Q: What does LAK on r²SCAN geometries give for an O atom (bonded to 2 In and 1 Ga at 1.93 to 2.15 Å) in amorphous indium gallium oxide with an atomic In:Ga ratio of 1:2 (defect-free, melt-quenched sample 1) (remark: such values missed their lab check; a learned potential made the glass)?
A: The C_Q(¹⁷O) is -2.77 MHz.